First-principles data

We ran HISS on a (001)-oriented surface of Au$_{3}$Ag$_{2}$Zn$_{2}$ in C2/m (12.6 Å thick film) and found that its computed electronic band gap is 0.00 eV.

We ran MS0 on the (010) surface of Cs2TlSb in P21/m (4.7 Å film) and found that its computed electronic band gap is 1.33 eV.

We ran hybrid DFT (HSE06) on a (010)-oriented surface of Mg$_{2}$CdS$_{3}$ in Fdd2 (18.1 Å thick film) and found that its computed electronic band gap is 3.62 eV.

We ran hybrid DFT (HSE06) on the (101) surface of Nb5Al3 in I4/mcm (4.5 Å film) and found that its computed electronic band gap is 0.00 eV.

When a 2D sheet of CdSnSeTe in R3m (1 ML) is calculated with rev-vdW-DF2, the computed electronic band gap is 0.24 eV.

We ran MGGAC on CaPdPtGe$_{2}$ in I-4m2 and found that its computed electronic band gap is 0.00 eV.

When MgLaPd$_{2}$Zn in I-4m2 is calculated with DFT-PBEsol, the computed electronic band gap is 0.00 eV.

We ran hybrid DFT (HSE06) on OsRu$_{8}$As$_{6}$ in R-3 and found that its computed electronic band gap is 0.00 eV.

When TaVO$_{5}$ in P-1 is calculated with hybrid DFT (HSE06), the computed electronic band gap is 3.08 eV.

When a (100)-oriented surface of ordered Mg$_{0.4}$Zn$_{0.6}$Se in I-4m2 (4.1 Å thick film) is calculated with HISS, the computed electronic band gap is 3.97 eV.

We ran hybrid DFT (HSE06) on Ca$_{5}$Mg$_{3}$C$_{16}$ in Fmmm and found that its computed electronic band gap is 3.28 eV.

When a (11-20)-cut slab of NiSnBi (thickness: approx. 8 Å, indexing: ordered cell, substitution: Sb for outermost Sn) is calculated with DFT-PBEsol, the computed electronic band gap is 0.00 eV.